{"compound": "an extra Cd atom in organosilicate glass (SiCOH) with CH2 as a quarter of its bridges", "system": "charge +1, Fermi level at mid-gap, mean over cells' lowest sites", "method": "HSE06 on r2SCAN geometries", "remark": "not checked against measurements; the glass is a bond-switching model", "solution energy referenced to the isolated Cd atom [eV]": 1.41}
{"compound": "gaseous Co(SiCl3)(CO)", "system": "name: carbonyl(trichlorosilyl)cobalt", "method": "ωB97M-V//ωB97X-D3(BJ)", "remark": "spin-contaminated", "Cl 3p character of the vertically ionized orbital [%]": 38, "Si 3p character of the vertically ionized orbital [%]": 20, "Co 4s character of the vertically ionized orbital [%]": 20, "Si 3s character of the vertically ionized orbital [%]": 11, "weight of the vertical-ionisation hole orbital outside the span of the occupied free-atom shells [%]": 5, "r.m.s. radius of the orbital that loses an electron on vertical ionisation [angstrom]": 2.0}
{"compound": "clean RuAl(110)", "system": "F atom (bonded to Si) of intact adsorbed SiF4, coverage 1.00 per nm²", "method": "r2SCAN ΔSCF on r2SCAN+rVV10 geometries", "remark": "not checked against measurements; partly dissociated, with a bond stretched by over 18%; at best metastable, as a reacted form is lower", "F 1s binding energy plus the adsorbate-free surface's work function minus the 1s binding energy of F bonded to Si in gaseous SiF₄ [eV]": -4.27, "initial-state term of ΔE_B(F 1s) relative to F attached to Si in SiF₄ gas, after adding the work function Φ of the adsorbate-free surface [eV]": -1.60, "core-hole screening part of the F 1s CLS relative to F bonded to Si in an isolated SiF₄ molecule, with the pre-adsorption surface work function added to the binding energy [eV]": -2.67}
{"compound": "pristine Cu(110)", "system": "inhibitor layer of butanethiol (bound by BuSH → C4H9S* + ½ H2), 1.08 nm² cell", "method": "r2SCAN+rVV10", "remark": "this method missed its lab check on layers' densities and losses", "incremental reaction energy per molecule from 5.6 to 6.5 molecules per nm² [eV]": -0.21}
{"compound": "reaction Ru(CH3CH)Cp(CO)2* → RuCp(CO)2* + CH3CH* on Ru(10-11)", "method": "rev-vdW-DF2", "remark": "the barrier may be far too high, as the path may not begin at the reactant's lowest pose", "d_TS(Ru-C), breaking bond [angstrom]": 2.62, "magnitude of the imaginary frequency at the transition state in the rigid-slab approximation [cm⁻¹]": 227, "total net Bader charge of the adsorbed species in the TS geometry [e]": -1.04, "ZPE correction to the forward barrier [eV]": -0.10}
{"compound": "amorphous In-Ga-Zn oxide (In:Ga:Zn = 3:1:1)", "system": "Zn atom (bonded to 4 O; 2.68 Å from the defect) at interstitial H (charge -1; as a hydroxyl; nearest metals In at 2.5 Å, Zn at 2.7 Å, In at 2.7 Å, In at 2.8 Å and In at 3.1 Å)", "method": "r2SCAN meta-GGA", "remark": "not checked against measurements; a learned potential made the glass; it may ionize in a larger cell; metals trap two of the electrons, and in HSE06 such forms are almost never as stable as charge +1; includes a lasting rearrangement of the glass; without the cell's charged background, about 0.2 eV higher per unit of positive charge; with the core hole its sign may differ", "Zn 1s binding energy shift in the initial-state approximation, relative to the Zn mean in the pristine film [eV]": -0.39, "change in the atom's initial-state Zn 1s binding energy on introducing the defect [eV]": -0.22}
{"compound": "the Au adatom on Al-terminated fluorite AuAl2(111)", "system": "ideal cut, lowest-energy termination", "method": "r2SCAN meta-GGA", "remark": "this method missed its lab check on pure metals' adatoms; this ideal face wouldn't be stable in equilibrium", "migration energy E_m [eV]": 0.83, "diffusion activation energy Q = E_f + E_m, stoichiometric crystal at 300 °C [eV]": 1.10}
{"compound": "hydrolytic splitting of the B(OH)₂-OSi(OH)₃ cluster (borosilicate glass model) at its B-O linkage by H₃O⁺ in acidic aqueous solution", "system": "1 further explicit water, etchant at 1 mol/L, associative path", "method": "DLPNO-CCSD(T)/CBS//B3LYP-D4 plus ωB97M-V/SMD solvation", "remark": "this method missed its lab check; with so few waters the separated reactants lie too high, so the etchant seems too reactive", "ΔG_RC relative to isolated reactants (T = 25 °C) [kJ/mol]": 20.9, "G(TS1) − G(separated reactants) for B–O formation at 25 °C [kJ/mol]": 59.5, "free-energy difference at 25 °C (first intermediate, an adduct, minus separated reactants) [kJ/mol]": 51.2, "relative Gibbs energy of the adduct INT2 (25 °C, separated reactants as zero) [kJ/mol]": 74.2, "Gibbs energy ΔG at 25 °C of transition state 3 (boron–oxygen bond cleavage accompanied by hydrogen transfer) referenced to infinitely separated reactants [kJ/mol]": 79.4, "ΔG(separated reactants → product complex) at 25 °C [kJ/mol]": 31.6}